{"formula": "ordered CdSnP1.5Sb0.5", "sg": "C2", "xc": "r²SCAN-L", "volume [A^3/atom]": 28}
{"formula": "CoAsP", "sg": "P21/c", "xc": "DFT (PBEsol)", "volume [A^3/atom]": 14}